Computed values

LAK predicts that Mo$_2$As$_2$O (space group R$\bar{3}$m, No. 166) (+3% uniaxial strain along [0001]) has a density of states within about 0.2 eV of the Fermi level of 0.804 states/eV per atom, an energy relative to the unstrained cell of 8.040 meV/atom and a uniaxial stress, positive in tension of 4.014 GPa.